Calculated properties

Calculations on Cd2Hg2Mg5ZnSe10 (Pm) with r2SCAN50 (remark: doubtful) yield an extinction coefficient κ (λ = 589 nm) of 0.000.